Calculated properties

[HISS] low quartz (silica), defect pair of tin at the silicon position and magnesium at the silicon position, N↑ − N↓ equivalent to 2 μB at q = +2 and 1 μB at q = +1, higher-lying local minimum at q = +1 (remark: it has rearranged away from the named sites; the same atoms are lower as another defect; such values missed their lab check): emission FWHM at 0 K for electron capture in charge state +2 = 0.67 eV
[PBEsol on r²SCAN geometries] Al interstitial in hydrogenated amorphous silicon carbonitride (a-SiCN:H, 21 at.% H), +2 charge state, Fermi level at the middle of the gap, averaged over supercells using the most stable site in each (remark: not checked against measurements; the glass is a bond-switching model; the guest binds to a flaw of the glass in some cells; charge or spin leaves the guest in some cells; the glass settled further in some cells; this method may prefer other sites): dissolution energy relative to bulk Al = 0.15 eV, E_sol (ref. free Al atom) = -3.66 eV
[PBEsol ΔSCF on r²SCAN geometries] diamond-cubic germanium, defect pair of nitrogen at a substitutional site and aluminum at a substitutional site, at the measured lattice, charge -2, atom: Al with 1 N at 1.87 Å and 3 Ge at 2.49 to 2.54 Å, part of the defect (remark: such values missed their lab check, which had only other elements; one k-point can split like atoms by about 0.3 eV): Al 2p BE shift referenced to the aluminum-on-germanium defect with charge -1 = 0.49 eV
[RPBE//r²SCAN+rVV10] bare Si(001)-2×1 surface, reaction Si3H8(g) → SiH(SiH3)2* + H* (dissociative adsorption) at the two atoms of one dimer (bare Ge and bare Ge), 2.36 nm² supercell (remark: not checked against measurements): precursor-state adsorption energy before reaction (negative = bound) = 0.20 eV, energy of the product relative to the separated reactants = -0.79 eV